At the DFT (r2SCAN) level, Sn substituting for Ga in Hf2GaC (R3m) (1 in 7) shows an electronic DOS in a window of about ±0.4 eV centered on the Fermi energy of 0.304 states/eV per atom.
At the DFT-PBEsol level, a (110)-oriented Mn₂FePdNi₂ surface (P4mm) (3.9 Å thick film) shows a net magnetic moment μ of 2.1 Bohr magnetons per atom.